Calculated properties

NiB [Cmcm], Se substituting for B, 1 in 12
functional: r²SCAN
density of states within about 0.4 eV of the Fermi level: 0.389 states/eV per atom

La10Ge3As3 [P-62m], Ga substituting for Ge, 1 in 6
functional: PBEsol
density of states within about 0.4 eV of the Fermi level: 1.021 states/eV per atom

Ti₂LaBaN₅ [#123]
functional: WC
density of states within about 0.4 eV of the Fermi level: 0.499 states/eV per atom

GaPtBa₂ [#160], neutral platinum vacancy (V_Pt), supercell size: 28 atoms
functional: rev-vdW-DF2
density of states within about 0.4 eV of the Fermi level: 0.890 states/eV per atom

Rh₂MgCa₂ [#12]
functional: HISS
density of states within about 0.4 eV of the Fermi level: 0.281 states/eV per atom

HfYGe [#129], titanium substituting for hafnium (Ti_Hf), substitution level 1/8
functional: r²SCAN
density of states within about 0.4 eV of the Fermi level: 0.717 states/eV per atom

Hf₃SrAs₄ [#194], zirconium substituting for hafnium (Zr_Hf) (site 2 of 2), substitution level 1/18
functional: PBEsol
density of states within about 0.4 eV of the Fermi level: 0.353 states/eV per atom

RhNiMo₆ [#200]
functional: PBEsol
density of states within about 0.4 eV of the Fermi level: 1.151 states/eV per atom
shear modulus (Hill average): 105.4 GPa
Young's modulus (Hill average): 280.7 GPa
energy of mixing from Mo3Rh and Mo3Ni in the Pm-3n structure: 6.992 meV/atom
Poisson's ratio (Hill average): 0.331
longitudinal speed of sound in a polycrystal: 6.297 km/s

Ni9InSb2 [P4/mmm], Sn substituting for In, 1 in 4
functional: r²SCAN+SOC
density of states within about 0.4 eV of the Fermi level: 0.640 states/eV per atom

Sc6AsP2Sb3 [C2/m], neutral O interstitial, 36-atom cell
functional: LDA
density of states within about 0.4 eV of the Fermi level: 0.294 states/eV per atom

Nb4Mn3Fe [Pmmm], neutral Nb-on-Mn antisite (site 2 of 2), 32-atom cell
functional: r²SCAN
density of states within about 0.4 eV of the Fermi level: 0.578 states/eV per atom
spin polarisation near the Fermi level: 21.69 %
net spin moment of the cell: 3.631 μB
largest spin moment on one atom: 1.760 μB

Rh₅IrW₂ [#38]
functional: HSE06
density of states within about 0.4 eV of the Fermi level: 0.521 states/eV per atom

Ag5BiTe6 [C2/m], neutral Ag-on-Te antisite (site 2 of 2), 36-atom cell
functional: r²SCAN+SOC
density of states within about 0.4 eV of the Fermi level: 0.471 states/eV per atom

Al₅Fe [#140], mercury substituting for aluminum (Hg_Al) (2-fold site), substitution level 1/40
functional: HSE06
density of states within about 0.4 eV of the Fermi level: 0.377 states/eV per atom

CuCo3Ni2S8 [R3m]
functional: HSEsol
density of states within about 0.4 eV of the Fermi level: 0.320 states/eV per atom

In₂Pd₉Y [#123], neutral yttrium on the indium site (Y_In), supercell size: 24 atoms
functional: HISS
density of states within about 0.4 eV of the Fermi level: 0.255 states/eV per atom

Rh₃Nb [#221], palladium substituting for niobium (Pd_Nb), 25% Pd doping
functional: LAK
density of states within about 0.4 eV of the Fermi level: 0.993 states/eV per atom

AlCu₆Mg [#187], mercury substituting for aluminum (Hg_Al), substitution level 1/6
functional: HSE03
density of states within about 0.4 eV of the Fermi level: 0.250 states/eV per atom

VNb₂CN₂ [#156]
functional: r²SCAN+rVV10
density of states within about 0.4 eV of the Fermi level: 0.414 states/eV per atom

CoRh₅Mo₂ [#38]
functional: HSE03
density of states within about 0.4 eV of the Fermi level: 0.531 states/eV per atom
spin polarisation near the Fermi level: 6.80 %
largest spin moment on one atom: 2.258 μB

Sn₄NbS₆Se₄ [#156], tellurium substituting for selenium (Te_Se) (site 3 of 4), substitution level 1/12
functional: r²SCAN+D3(BJ)
remark: doubtful: the cells may differ in a second way, such as a distortion that only some of them made, so their differences needn't come from the stated change
density of states within about 0.4 eV of the Fermi level: 0.176 states/eV per atom

inverse trirutile V₂WO₆, scandium substituting for tungsten (Sc_W), substitution level 1/4
functional: PBEsol
density of states within about 0.4 eV of the Fermi level: 0.498 states/eV per atom
spin polarisation near the Fermi level: 64.13 %
net spin moment of the cell: 12.8 μB
largest spin moment on one atom: 1.291 μB

InNi₈Sc₃ [#160], neutral nickel on the scandium site (Ni_Sc) (next to 12 Ni and 4 Sc), supercell size: 36 atoms
functional: SG4
remark: doubtful: the average over energy may be far from the value at the Fermi level itself, and can even change the other way
density of states within about 0.4 eV of the Fermi level: 0.872 states/eV per atom

Pt₉Sc₂Y [#123]
functional: BEEF-vdW
density of states within about 0.4 eV of the Fermi level: 0.656 states/eV per atom

Ti3S [Cmcm]
functional: PBEsol
density of states within about 0.4 eV of the Fermi level: 0.827 states/eV per atom

Al₄CuNi₂Pt [#99], zinc substituting for aluminum (Zn_Al) (next to 6 Al and 8 Ni), substitution level 1/16
functional: mBEEF
density of states within about 0.4 eV of the Fermi level: 0.345 states/eV per atom

Rh₅MoV₄ [#123]
functional: MGGAC
density of states within about 0.4 eV of the Fermi level: 0.974 states/eV per atom

Sn₂AgSb [#166]
functional: PBEsol
density of states within about 0.4 eV of the Fermi level: 0.450 states/eV per atom

Sc₄BBi₂ [#139], antimony substituting for bismuth (Sb_Bi), substitution level 1/10
functional: r²SCAN
density of states within about 0.4 eV of the Fermi level: 0.590 states/eV per atom

La2Rh3Zn [R-3m], neutral H interstitial, 24-atom cell
functional: r²SCAN+rVV10+SOC
density of states within about 0.4 eV of the Fermi level: 0.424 states/eV per atom

Mo₃NbS₄Se₄, iron substituting for molybdenum (Fe_Mo) (next to 2 S and 4 Se) in a sheet, 16.7% Fe doping
functional: r²SCAN
remark: doubtful: the average over energy may be far from the value at the Fermi level itself, and can even change the other way
density of states within about 0.4 eV of the Fermi level: 0.237 states/eV per atom

Cu₂Sr₃Ba [#12]
functional: PBEsol
density of states within about 0.4 eV of the Fermi level: 0.886 states/eV per atom